DFT results

Calculations on an antiparallel bilayer of GaSe midway between AbbA BaaB and AbbA CbbC stacking (sites lettered from the bottom, anions in capitals) with HSE06-D3(BJ) on r2SCAN+rVV10 geometries (remark: not checked against measurements; sensitive to the layer spacing, which this method didn't relax) yield an energy relative to AbbA BaaB stacking of 18.98 meV per unit cell. With optB88-vdW//rev-vdW-DF2, we obtain for Me-amd* + H2O* → HMe-amd* + OH* on the Rh(111) surface (HMe-amd: N,N'-dimethylacetamidine, Me-amd: N,N'-dimethylacetamidinate) (remark: the same calculation in rev-vdW-DF2 missed its lab check) a barrier height from the separately adsorbed reactants of 0.26 eV. With ωB97M-V//ωB97X-D3(BJ), we obtain for H loss from GeHFCl2⁺ to give GeFCl2⁺ in the gas phase (remark: not checked against measurements) a 0 K dissociation energy of 0.84 eV. With transition-state theory on r2SCAN+rVV10, we obtain for the reaction Si-O + HF → Si-F + H-O of one molecule with one Si-O bond in densified vitreous SiO2 (one site picked for a low-lying product, d(Si–O) = 1.64 Å, ∠Si–O–Si = 123°, attacked Si bound to 4 O, leaving O to 2 Si) (remark: not checked against measurements; the glass is a bond-switching model; a higher saddle may lie on the way; no tunnelling or back reaction) a log₁₀ A (pre-exponential factor A in s⁻¹, with zero-point correction, 25 °C) of 14.2, a log₁₀ k (k in s⁻¹, from the reactant complex, 400 °C) of 9.6, a log₁₀ k_eff (effective rate per bond in s⁻¹, equilibrium with 1 bar gas, 400 °C) of 1.6, a log₁₀ A (pre-exponential factor A in s⁻¹, with zero-point correction, 400 °C) of 13.3, a log₁₀ k (k in s⁻¹, from the reactant complex, 900 °C) of 10.9 and a log₁₀ k_eff (effective rate per bond in s⁻¹, equilibrium with 1 bar gas, 900 °C) of 3.3. With DFT-r2SCAN, we obtain for the jump of one solute Mg atom into a neighboring Au vacancy in Au (space group Fm-3m) (2.92 Å jump with fractional vector 0, 0.5, 0.5) (remark: not checked against measurements) a forward hop barrier of 0.43 eV. With DFT-r2SCAN, we obtain for chlorine in an interstitial position (Cl_i) in magnesium oxide (space group Fm-3m) (remark: the guest may have taken a host atom's site; this charge state isn't settled) a nearest-neighbour Cl–Mg distance, charge state +2 of 2.31 Å. Calculations on the gas-phase electron-impact dissociative ionization e + TaCl4(O2CH) → TaCl4⁺ + O2CH + 2e with ωB97M-V//ωB97X-D3(BJ) (remark: not checked against measurements) yield a thermodynamic threshold (T = 0 K) of 11.47 eV. Calculations on the aqueous cleavage of the Si-C bond of Si(OH)2F-CH3 (a cluster model of a low-k organosilicate) by water (3 further explicit waters, in pure water, direct path with no adduct) with ωB97M-V/SMD//B3LYP-D4 (remark: this method missed its lab check) yield a ΔG‡ component at 25 °C from the electronic energy in vacuum of 123.5 kJ/mol, a ΔΔG‡_solv (continuum model, 25 °C) of 7.6 kJ/mol, a ΔZPE term of the free-energy barrier ΔG‡ at 25 °C of 4.8 kJ/mol, a finite-temperature enthalpy correction to the Gibbs free energy barrier (without ZPVE) at 25 °C of -5.6 kJ/mol and an entropic contribution (−TΔS‡) to the Gibbs free energy of activation at 25 °C of 55.4 kJ/mol. With LAK on r2SCAN geometries, we obtain for an O atom (bonded to 3 In and 1 Ga; 3.19 Å from the defect) at interstitial H (charge -1; as a hydroxyl; nearest metals Ga at 2.4 Å, In at 2.6 Å, In at 2.7 Å, Ga at 2.8 Å and Ga at 2.9 Å) in amorphous ternary oxide containing indium and gallium in a mole ratio of 1 to 1 (remark: such values missed their lab check; a learned potential made the glass; the structure isn't a minimum in HSE06; metals trap two of the electrons, and in HSE06 such forms are almost never as stable as charge +1; includes a lasting rearrangement of the glass) a NQCC C_Q for ¹⁷O of -2.82 MHz. With LAK ΔSCF on r2SCAN geometries, we obtain for a Ga atom (with a share of the trapped electrons; neighbours O at 1.94, 1.94 and 1.96 Å; nearest metal Zn at 2.44 Å; 1.39 Å from the defect) at an O vacancy (charge 0; the missing O was bonded to 1 Ga and 2 Zn; nearest metals Ga at 1.4 Å, Zn at 1.8 Å, Zn at 1.9 Å, Ga at 2.9 Å and Ga at 3.0 Å) in a-InGaZnO4 (cooling rate 3 K/ps) (remark: not checked against measurements; a learned potential made the glass) a Ga 2p XPS binding energy shift vs. the mean over Ga atoms in the defect-free film of -0.61 eV. With optB86b-vdW on r2SCAN geometries, we obtain for a platinum substitutional on carbon (Pt_C) in titanium carbide (space group Fm-3m) (remark: not checked against measurements) a solution energy of Pt relative to bulk Pt and diamond of 4.74 eV. Calculations on a single Cu adatom on Cu(111) with Mn in a quarter of its top layer with DFT-PBEsol (remark: not checked against measurements; the added element's arrangement is assumed) yield a hopping diffusion barrier E_hop along the lowest-barrier direction of 0.253 eV. Calculations on an isolated pair of neutral H and Al atoms (lowest electronic state found) with scalar-relativistic r2SCAN yield a highest occupied orbital eigenvalue ε_H at 0.6 Å of -4.15 eV, a highest occupied orbital eigenvalue ε_H at 0.7 Å of -4.27 eV, a highest occupied orbital eigenvalue ε_H at 0.8 Å of -4.37 eV, a highest occupied orbital eigenvalue ε_H at 0.9 Å of -4.45 eV, a highest occupied orbital eigenvalue ε_H at 1 Å of -4.54 eV and a highest occupied orbital eigenvalue ε_H at 1.1 Å of -4.62 eV. Calculations on the reaction Ru(dmbd)* + O* → Ru(CH3C(CH2)C(CH2)CH2)* + OH* on Ru(10-15) (dmbd: 2,3-dimethylbutadiene) with rev-vdW-DF2 (remark: this method puts whole depositions too far uphill) yield a Δ_rE for separately adsorbed species of -0.20 eV. Calculations on a nitrogen substitutional on oxygen (N_O) in monoclinic hafnium oxide (3-fold Hf-coordinated O site, mean distance 2.08 Å, total magnetic moment 1 μB for q = +6 and 0 μB for q = +5, metastable configuration for q = +5) with DFT-HSE06 (remark: it has rearranged away from the named sites; an unsure charge correction; from an extrapolated curve; such values missed their lab check) yield a Franck–Condon shift d_FC in charge state +6, from the geometry of charge state +5 of 1.66 eV and an electron–phonon coupling strength (Huang–Rhys factor) in charge state +6, from the geometry of charge state +5 of 52. Calculations on a 6-atom Ta cluster on a free monolayer of MoS2, with one top S in 16 missing (unreacted with the surface) with DFT-PBEsol (remark: the same calculation in r2SCAN+rVV10 missed its lab check; rests on an intact structure that is metastable against reacting with the surface; the flat form isn't level) yield an energy of the heaped or upright form less the flat-lying form of -1.70 eV. With binary-encounter-Bethe (BEB) theory on Hartree-Fock orbitals with an ωB97M-V threshold, we obtain for gaseous Rh(hfac)(CO) (name: carbonyl(hexafluoroacetylacetonato)rhodium) (remark: not checked against measurements; Hartree-Fock's electronic state may differ from DFT's) a total electron-impact ionization cross section at 70 eV of 21.7 Å², a total electron-impact ionization cross section at 100 eV of 22.9 Å², a total electron-impact ionization cross section at 200 eV of 20.5 Å², a total electron-impact ionization cross section at 500 eV of 13.3 Å² and a total electron-impact ionization cross section at 1000 eV of 8.41 Å². Calculations on Be-doped ZnO (P63mc, 2.78% of Zn sites substituted, 1.2×10²¹ cm⁻³) (without spin-orbit coupling, periodic arrangement of neutral dopant atoms, undoped bulk r2SCAN cell dimensions) with LAK on r2SCAN geometries (remark: the same calculation in HSE06 missed its lab check) yield a computed dopant-induced band-gap change ΔE_g between host-derived band edges of 0.052 eV. With PW6B95-D3(BJ)//ωB97X-D3(BJ), we obtain for the reactant complex of the gas-phase silylation Cu(iPr-amd) + SiH4 → Cu(SiH3) + HiPr-amd (singlet; HiPr-amd: N,N'-diisopropylacetamidine, iPr-amd: N,N'-diisopropylacetamidinate) (remark: not checked against measurements) an enthalpy minus the summed enthalpies of the isolated reactants, all at 298 K of -89.4 kJ/mol. Calculations on a neutral Tc atom interacting with a neutral Lu atom in vacuum (energies in the center-of-mass system, collision at zero impact parameter, lowest state found) with scalar-relativistic MP2 (remark: not checked against measurements) yield an internuclear separation at closest approach for E = 100 eV of 1.129 Å, an internuclear separation at closest approach for E = 300 eV of 0.923 Å, an internuclear separation at closest approach for E = 1000 eV of 0.701 Å and an internuclear separation at closest approach for E = 3000 eV of 0.519 Å. Calculations on inward migration of H at the CoSi2(111) surface with Si termination (H at 2.0 at./nm², from its strongest binding site up to 2.58 Å under the surface to its strongest 2.58 to 5.16 Å under it, uncorrected for tunneling) with rev-vdW-DF2 + harmonic transition-state theory (remark: not checked against measurements; the thin clean slab is slightly more stable with its upper planes slid) yield a log10 k (k in s⁻¹) at 200 °C of 10.3, a log10 k (k in s⁻¹) at 300 °C of 10.9 and a log10 k (k in s⁻¹) at 400 °C of 11.3. With ωB97X-D3(BJ), we obtain for gaseous Si(nBu)F3 (name: butyltrifluorosilane) a zero-point energy E_ZP of 3.622 eV. With PBE0-D3(BJ), we obtain for the gas-phase reaction SbMe2(iBu) → SbMe2 + iBu an initial-state Sb-C bond length for the ligand that is lost of 2.169 Å, a Wiberg-Mayer bond order to the leaving group (total) of 0.93, a compliance-based force constant of the bond that breaks of 199 N/m, an atoms-in-molecules (AIM) charge on the leaving ligand in the reactant of -0.34 e and an electronic dissociation energy to unrelaxed fragments of 276 kJ/mol. Calculations on the 180° domain wall on the (31-40) plane in wurtzite InN (at +4% biaxial strain transverse to the polar axis, IDB* domain wall, kink-to-kink distance 3½ cells, step carried by the kinks already present) with DFT-PBEsol (remark: not checked against measurements; one structure has almost no gap) yield a domain wall energy density of 173.6 mJ/m² and an activation energy per unit area for moving the entire domain wall one step of 58.7 mJ/m².